Calculated properties

- hydroxylated hexagonal La₂O₃(0001) surface at a coverage of 10.0 OH nm⁻², N atom (in C7H12NOZr; bonded to 2 C and Zr; accepting an H bond from O) of the adsorbed product of the step O-Zr(C5H5)(NMe2)2* + H2O → O-Zr(C5H5)(NMe2)(OH)* + HNMe2 (earlier: ZrCp(NMe2)3 binds at O-H and loses NMe2 as HNMe2), surface coverage 0.83 nm⁻²: r²SCAN+rVV10 (remark: one of several forms of this termination; the surface is metastable, as it has a lower form; the product may have lower forms) shortest N–C bond length 1.44 angstrom, distance from N to its farthest bonded C neighbor 1.45 angstrom, internuclear distance of the nitrogen-zirconium bond 2.25 angstrom, H-to-acceptor distance in the hydrogen bond received from oxygen 1.83 angstrom, height above the topmost non-hydrogen atom of the adsorbate-free surface 1.7 angstrom
- fully H-covered Si(111) (one terminal H per top Si), Cl atom (in ClOS; bonded to S) of reacted SOCl2 (split into ClOS (on Si) and Cl (on Si)), surface coverage 0.87 nm⁻²: PBEsol ΔSCF on r²SCAN+rVV10 geometries (remark: not checked against measurements; other products may be lower; less sure, as electrons probably drifted into a level that the hole pulls down) Cl 2p3/2 BE shift (reference: Cl attached to S in SOCl₂ vapor) -1.84 eV
- baddeleyite-type HfO₂, silicon substitutional on hafnium neighboring a tungsten substitutional on hafnium, spin-polarized, total moment 2 μB at charge state 0 and 1 μB at charge state -1, not the lowest-energy structure but a metastable one at charge state -1: DD-r²SCAN + one-dimensional multiphonon theory with HSE06 coupling (remark: from an extrapolated curve; near or past the s-wave limit, so it only shows fast capture; such values missed their lab check badly, and real capture can be far faster) direct MPE electron capture cross section at 300 K (initial charge 0) 1.3e-13 cm²
- AlN (P63mc), cleavage on the (11-22) plane, wurtzite structure, a corrugated cut whose sides interlock by 0.31 Å, with Al outermost on one side and N on the other: r2SCAN (remark: this cut was chosen for its relaxed work, and a flat one may break fewer bonds) max. atomic magnetic moment (rigid opening displacement δ = 1.9 Å) 0.33 Bohr magnetons, max. atomic magnetic moment (rigid opening displacement δ = 2.6 Å) 0.60 Bohr magnetons, max. atomic magnetic moment (rigid opening displacement δ = 3.6 Å) 0.60 Bohr magnetons
- reactant complex of the gas-phase reaction HfCp2Cl2 + Si(NH2)4 → Hf(NH2)Cp2Cl + SiCl(NH2)3, singlet; second reactant: a molecular model of an amino group; surface modeled: silicon nitride: r²SCAN-D4//ωB97X-D3(BJ) (remark: not checked against measurements) ΔH(298 K) relative to separated reactants -21.2 kJ/mol
- AlAs (F-43m) with Mg on 1.56% of the Al sites (3.4×10²⁰ cm⁻³), periodic array of neutral dopants, at the undoped r2SCAN lattice, no spin-orbit coupling: r2SCAN (remark: not checked against measurements) depth of the Fermi level below the VBM (pristine host, same hole density, compensating jellium) 0.090 eV
- zinc-blende GaP (F4̄3m), silicon substitutional on gallium neighboring a silicon substitutional on gallium, charge +1, spin 1/2, about C2v symmetry, nucleus: Ga with 4 P at 2.35 to 2.37 Å, 7.66 Å from the atom with the most spin, mean of 2 alike: r²SCAN on HSE06 geometries Voronoi spin population of the atom 0.016 electrons
- one Rh atom replacing one Al atom 1.1 Å under the Al-terminated (110) face of Al₃Ta: rev-vdW-DF2 Rh height above the topmost atoms of the clean surface -1.10 angstrom, off-center displacement of Rh 0.05 angstrom, nearest-neighbor Rh–Al distance 2.62 angstrom, nearest-neighbor Rh–Ta distance 2.84 angstrom, q_Bader(Rh) -1.89 e, maximum host-atom displacement 0.16 angstrom
- amorphous SiO2 with 4.1 OH per nm², band of the Mo-O stretch of O bonded to Mo (one mode per cell) at the reacting site before the step O-H* + O-MoOCl3* → (O)2MoOCl2* + HCl (earlier: MoOCl4 binds at O-H and loses Cl as HCl), 1.5 nm² cell: rev-vdW-DF2 (remark: such values missed their lab check in r2SCAN+rVV10; one small patch, and a learned potential made the glass) harmonic wavenumber 1014 cm-1
- Lu2Ni2In (Cmmm), (100) top surface, current in that plane and perpendicular to [001], single crystal with fully diffuse surfaces, with the a axis shorter than b: r²SCAN + a Boltzmann size-effect model (remark: not checked against measurements; its bulk resistivity comes from a calculation that missed its lab check) film resistivity ρ at t = 5 nm, T = 295 K 55.5 μΩ·cm, film resistivity ρ at t = 10 nm, T = 295 K 45.7 μΩ·cm, film resistivity ρ at t = 20 nm, T = 295 K 40.0 μΩ·cm
- AuAl₂ (Fm3̄m), vacancy-assisted gallium migration, Al-substitutional, in a pair with V_Al, rich limits at Δμi = 0 or zero vacancy formation energy, whichever is reached first, without other compounds: PBEsol on r²SCAN geometries (remark: the same calculation in r2SCAN missed its lab check; diffusion in real samples may be far faster) Au-rich activation energy for diffusion via equilibrium vacancies 2.13 eV, Al-rich activation energy for diffusion via equilibrium vacancies 2.81 eV
- Rh(acac)(cod) adsorbed on Rh(211) precovered with 4.5 Si per nm², 1.78 nm² cell, acac: acetylacetonate, cod: 1,5-cyclooctadiene: rev-vdW-DF2 minimum bond length from adsorbed-species rhodium to surface silicon 3.02 angstrom, minimum bond length from adsorbed-species carbon to surface rhodium 2.11 angstrom, minimum bond length from adsorbed-species oxygen to surface silicon 1.72 angstrom, largest C-C bond length inside the adsorbate 1.54 angstrom, max. Rh-O bond length (adsorbate) 2.15 angstrom, max. C-O bond length (adsorbate) 1.46 angstrom
- Si₂₈B₂₄N₅₄C₈H₁₀ model of amorphous SiBCN with 8 at.% hydrogen, reaction Si-C + CH3OH → Si-OCH3 + H-C of one molecule with one Si-C bond, scission of a representative 1.9 Å bond, with 3 N and 1 C around the attacked silicon and 2 B and 2 Si around the leaving carbon, whose other bonds lie 99°, 107° and 119° from it: r²SCAN on r²SCAN+rVV10 geometries (remark: the same calculation in r2SCAN+rVV10 missed its lab check on reaction energies; the glass is a bond-switching model; this glass's gap and easiest reactions may be those of defects) reaction energy relative to the gas-phase molecule and the pristine glass (negative = exothermic) 4.57 eV
- layer of atomic N on the Mo/Si-terminated tetragonal MoSi2(110) surface, N coverage of 9.3 atoms/nm²: RPBE on rescaled rev-vdW-DF2 geometries (remark: the same calculation in rev-vdW-DF2 missed its lab check on pure metals; the layer reconstructs the surface, and other reconstructions may be lower; metastable, as a structure with another adatom moved lies lower) mean adsorption energy per adsorbed N atom with respect to gaseous NH₃ minus 3/2 H₂, negative = exothermic 0.63 eV
- indium gallium oxide (amorphous, 1 In per 2 Ga), Ga atom (bonded to 5 O; to 4 O without the defect; 3.84 Å from the defect) at interstitial H (charge -1; as a hydroxyl; nearest metals Ga at 2.4 Å, In at 2.8 Å, Ga at 2.9 Å, Ga at 3.1 Å and Ga at 3.4 Å): r2SCAN (remark: not checked against measurements; a learned potential made the glass; metals trap two of the electrons, and in HSE06 such forms are almost never as stable as charge +1; without the cell's charged background, about 0.2 eV higher per unit of positive charge; with the core hole its sign may differ) initial-state chemical shift of the Ga 1s binding energy from its mean in the defect-free film 0.34 eV, initial-state gallium 1s core-electron binding energy minus that of the same atom without the defect 0.14 eV
- amorphous InGaZnO₄, O atom (bonded to 2 In and 2 Zn; to 2 In and 1 Zn without the defect; 3.96 Å from the defect) at an O vacancy (charge +2; the missing O was bonded to 1 In, 1 Ga and 2 Zn; nearest metals Zn at 2.2 Å, Zn at 2.4 Å, Ga at 2.5 Å, In at 2.6 Å and Ga at 3.5 Å): HSE06 on r²SCAN geometries (remark: such values missed their lab check; a learned potential made the glass) electric quadrupole coupling constant C_Q of the O-17 nucleus -3.66 MHz
- Nb₇B₄C₄ (Immm), r2SCAN-relaxed structure, a < b < c: r²SCAN with spin–orbit coupling product of bulk resistivity and electron mean free path for current along a, with constant mean free path 14.0 ×10⁻¹⁶ Ω m², ρλ along the b axis at constant λ 16.8 ×10⁻¹⁶ Ω m², resistivity–mean free path product for transport along c, constant-λ approximation 61.1 ×10⁻¹⁶ Ω m², ρλ product (constant mean free path, from the direction-averaged conductivity) 20.4 ×10⁻¹⁶ Ω m²
- β-Si₃N₄(0001) with a mixed termination of 6.0 NH₂ nm⁻² and 6.0 NH nm⁻², etch step (*N)2(*NH)Si(CH3) + HCl(g) → (*N)2(*NH)SiCl + CH4(g) (HCl replacing CH3), 1.50 nm² slab model: transition-state theory on HSE06-D3(BJ)//r²SCAN+rVV10 with a CCSD(T) cluster correction (remark: r2SCAN+rVV10 missed its lab check on barriers; a higher saddle may lie on the way; a proton is already shared or passed in the adsorbed state; the saddle may be that of another motion; this method's largest rise lies between other states) base-10 logarithm of the first-order rate constant in s⁻¹ for reaction of the adsorbed reactant at 25 °C -20.5, base-10 logarithm of the first-order rate constant in s⁻¹ for reaction of the adsorbed reactant at 250 °C -5.5, base-10 logarithm of the first-order rate constant in s⁻¹ for reaction of the adsorbed reactant at 600 °C 2.5
- XeF₂ on C-type (bixbyite) In₂O₃(111) after fluorination to 3.4 bridging F per square nanometre, molecular adsorption, coverage 0.56 nm⁻²: rev-vdW-DF2//r²SCAN+rVV10 (remark: not checked against measurements; at best metastable, as a reacted form is lower in r2SCAN+rVV10) ΔE_ads (negative means binding) -0.69 eV
- H₂O adsorbed on Ru(101̄5) precovered with 1.2 dmbd per nm², 1.69 nm² cell, dmbd: 2,3-dimethylbutadiene: r²SCAN+rVV10//rev-vdW-DF2 (remark: the same calculation in rev-vdW-DF2 missed its lab check on clean surfaces) binding energy to the surface (negative if bound) -0.96 eV
- cerium-doped TiO₂ in the anatase (I41/amd) structure (Ce on 6.25% of Ti sites, 1.8×10²¹ Ce atoms per cm³), periodic dopants in charge state q = 0, undoped lattice parameters from r2SCAN, w/o SOC: HSE06 on r²SCAN geometries (remark: not checked against measurements) dopant-induced energy shift of the lowest-lying state split from the valence-band edge -0.418 eV, spectral weight in the lowest-energy level arising from valence band edge splitting 9 %, doping-induced shift of the second-lowest sublevel of the split valence band edge -0.077 eV, Bloch spectral weight of the second level of the split VBM in order of increasing energy 19 %, shift on doping of the third-lowest level of the split valence band edge 0.035 eV, spectral weight of the third-lowest level into which the valence band edge splits 62 %
- indium zinc oxide (amorphous, 1 In per 5 Zn), H atom (of a hydroxyl; nearest O at 1.022 and 1.56 Å; its O has Zn at 1.99 Å (which has 4 O), Zn at 2.07 Å (4 O), In at 2.17 Å (5 O)) at interstitial H (charge +1; as a hydroxyl; nearest metals Zn at 2.4 Å, Zn at 2.5 Å, Zn at 2.5 Å, Zn at 2.6 Å and In at 2.7 Å): r2SCAN (remark: such values missed their lab check, which had only other elements; a learned potential made the glass) ²H quadrupole coupling C_Q (eQV_zz/h) 0.147 MHz, asymmetry parameter of the nuclear quadrupole interaction 0.05
- GaAs (F-43m), B on Ga's site at the perfect screw dislocation, Burgers vector 1/2⟨110⟩, line along ⟨110⟩, core structure: glide set, reconstructed with a double period, one defect per 16.0 Å of line: HSE06 on r²SCAN geometries (remark: the same calculation in r2SCAN missed its lab check in Si) segregation energy to the dislocation with EF at VBM + 0.17 eV, sign chosen so that positive means attraction 0.28 eV, segregation energy to the dislocation with EF at VBM + 1.16 eV, sign chosen so that positive means attraction 0.40 eV
- monoclinic ZrO₂ (P2₁/c), fluorine substitutional on oxygen neighboring a titanium substitutional on zirconium, charge 0, spin 1/2, on the O site with 3 Zr at a mean 2.09 Å, about C1 symmetry, nucleus: Zr with 7 O at 2.07 to 2.26 Å, 3.41 Å from the atom with the most spin: PBEsol on HSE06 geometries (remark: hardly checked against measurements for such a metal; the isotropic part is numerically unsure by about 3 MHz; the isotropic part lacks core polarization) ⁹¹Zr Fermi contact term A_iso -3.85 MHz